* 2×1-reconstructed clean Si(001), reaction 2 As (top layer) → As2(g) + a dimer vacancy (desorption of a group V dimer) at the two atoms of one dimer (bare As and bare As), lateral cell area of 2.36 nm²: RPBE//r²SCAN+rVV10 (remark: not checked against measurements; its electronic state is in doubt) energy change of reaction, final state = separated products 4.25 eV
* decomposition of adsorbed CHC to adsorbed CH and adsorbed atomic carbon on the Mo(110) surface: optB88-vdW//rev-vdW-DF2 (remark: not checked against measurements) reaction energy relative to isolated adsorbed species, without coadsorbate interactions 0.02 eV
* AlH(CH3)2F* + TiF3* -> Al(CH3)2F* + TiHF3* on γ-TiAl(110) with Al termination: optB88-vdW//rev-vdW-DF2 (remark: this method puts whole depositions too far uphill) reaction energy relative to isolated adsorbed species, without coadsorbate interactions -0.49 eV
* a-Si2N2O with NH2, OH and NH surface densities of 1.7, 3.4 and 3.4 nm⁻², reaction O-H* + SiH3Me → O-SiH2Me* + H2 (SiH3Me = methylsilane), slab cell with a surface area of 1.18 nm²: optB88-vdW//r²SCAN+rVV10 (remark: not checked against measurements; its edge-sharing tetrahedra may be unusually reactive; one patch of a glass that a learned potential made; the slab has a lower form) reaction energy including product desorption, relative to the separated reactants -1.22 eV
* hydroxylated anatase TiO2(001), with 4.7 terminal OH per nm², reaction O-H* + SiMe3(NMe2) → O-SiMe3* + HNMe2 (first ligand exchange), 1.28 nm² cell: r²SCAN+rVV10 (remark: not checked against measurements) E_rxn (separated products vs. separated reactants) -1.07 eV, E(adsorbed products) − E(separated reactants), before desorption -1.47 eV, energy needed to release the adsorbed product into the gas phase 0.40 eV
* bare TiN(100), reaction [C5H7O2]* + Zr(NMe2)4 → NMe2* + [C5H7O2]Zr(NMe2)3* (Zr(NMe2)4 = tetrakis(dimethylamido)zirconium) at a full inhibitor layer of acetylacetone (enol) (bound by Hacac → C5H7O2* + ½ H2; 3.4 per nm²), less one molecule per cell,, 1.78 nm² cell: rev-vdW-DF2//r²SCAN+rVV10 (remark: not checked against measurements; other bonds change too) ΔE, separated reactants → adsorbed products 0.11 eV
* a-Ta2O5 slab with 4.7 surface OH per nm², reaction O-H* + MoF6 → O-MoF5* + HF, slab cell with a surface area of 1.27 nm²: rev-vdW-DF2//r²SCAN+rVV10 (remark: not checked against measurements; one patch of a glass that a learned potential made; other bonds change too; the slab has a lower form) ΔE, separated reactants → adsorbed products -1.75 eV, reaction energy including product desorption, relative to the separated reactants -1.30 eV, energy cost of desorbing the volatile by-product 0.45 eV
* the reaction cyclo[C(O)CHCHCHCHCHCHCH]* + O* → cyclo[C(O)CCHCHCHCHCHCH]* + OH* on Cu(111): rev-vdW-DF2 (remark: not checked against measurements) reaction energy relative to isolated adsorbed species, without coadsorbate interactions 0.24 eV